Computed values

At the DFT-PBEsol level, Ag2 Cu1 S4 Sb1 in I-42m shows a volume of 21.7 Å³ per atom.
At the PET-OMat-S (machine-learned potential) level, Au4 Bi4 Ca1 in I4/m shows a bulk modulus of 41 GPa.